DFT results

We ran r2SCAN+rVV10 on ordered In0.2Al0.8N (space group P21) and found that its cohesive energy (E_coh) is 5.51 eV per atom.
When MgTcGaAl3 (space group P6322) is calculated with r2SCAN meta-GGA, the cohesive energy (E_coh) is 3.74 eV per atom and the DOS(EF) is 0.269 per eV per atom.
When AgCuZnSiTe4 (space group Pc) is calculated with r2SCAN meta-GGA, the cohesive energy (E_coh) is 2.97 eV per atom.
When TlYO3 (space group Ibca) is calculated with r2SCAN meta-GGA, the cohesive energy (E_coh) is 5.22 eV per atom.
When ordered ZnSb1.5As0.5 (space group P21/c) is calculated with r2SCAN meta-GGA, the cohesive energy (E_coh) is 2.34 eV per atom.
We ran r2SCAN meta-GGA on Cr4C3N (space group P-6m2) and found that its cohesive energy (E_coh) is 5.30 eV per atom and its DOS(EF) is 0.279 per eV per atom.